Simulation summary

Formula & System & Theory & Remark & Area-specific resistance [fΩ m²] & Average reflection probability R [%] & Area-normalised Landauer conductance, G/A [×10¹⁵ S/m²] \\
\hline
(305)[010] symmetric tilt GB in C11b-structure WSi$_2$ & - & r2SCAN + Landauer transport & this method missed its lab check on pure metals' clean boundaries; a lower structure may exist; sensitive to the cell, as the crystal has few channels; may not be converged & 12.2 & 65.1 & 0.05335 \\
L10 TiAl(101) / 7.2 F atoms per nm² / L10 TiAl(101) junction & from bottom to top, no twist between close-packed directions, aligned leads & LDA + Landauer transport & the same calculation in r2SCAN missed its lab check on sharp joins of pure metals; an idealized interface; its magnetic state is unsure & 2.49 & 68.5 & 0.2748 \\
the Σ3 (110) twist grain boundary in fcc Au & - & LAK + Landauer transport & the same calculation in r2SCAN missed its lab check & 0.261 & 19.1 & 0.7318 \\
the (11-27)[1-100] symmetric tilt grain boundary in hcp Re & - & PBEsol+SOC + Landauer transport & the same calculation in r2SCAN missed its lab check; may depend on the cell's size & 1.41 & 59.0 & 0.4184 \\
Rh/Rh via interface, fcc (001) on both sides, with 6.9 F atoms/nm² at the interface & stacking from bottom to top, close-packed rows parallel & PBEsol + Landauer transport & the same calculation in r2SCAN missed its lab check on sharp joins of pure metals; an idealized interface & 0.376 & 47.0 & 1.248 \\